Computed values

Task: estimate the optB88-vdW on rev-vdW-DF2 geometries result for an ordered monolayer of the amine C8H19N (R-NH2 → RNH2*, R = octyl) on bare Al(111) (4.84 molecules per nm², 1 per cell) (remark: not checked against measurements; noisy by about 0.05 eV).
Answer: bare-substrate work function 4.26 eV